DFT results

r2SCAN run on itsiite (Ba2CaSi4B2O14) finished: square of the largest thickness-shear coupling factor k = 1.3 %, maximum effective transverse piezoelectric coefficient e31,f = 0.25 C/m², maximum thin-film energy harvesting figure of merit = 1.0 GPa
r2SCAN+U run on Cu2InCrO4 (P-3m1), at 300 K finished: κL along a = 28 W/m·K, phonon thermal conductivity along b = 28 W/m·K, phonon thermal conductivity parallel to c = 40 W/m·K